* In2Sn3S7 (space group P21/m), (100) surface, ending in S over SnS, from the bulk band edges: HSE ionisation energy 5.8 eV
* CrAl2 (space group Pnma), (001) surface, ending in Al over Cr: r²SCAN atom-projected moment m of the Cr atoms closest to the surface 3.47 Bohr magnetons
* Ag2GaAlSe4 (space group I-4), Ga-on-Ag antisite defect (GaAg), 2a site at (0, 0, 0): r²SCAN+rVV10 with HSE06 band edges (remark: further charges may be stable) no. of unpaired e⁻ (charge +2) 0.00, no. of unpaired e⁻ (charge +1) 1, no. of unpaired e⁻ (charge 0) 0.00
* V2IrB2 (space group Pnnm), dilute O solute on B's site: r²SCAN E_sol at the solubility limit 3.46 eV, relaxation volume ΔV_rel 5.1 Å³ per solute atom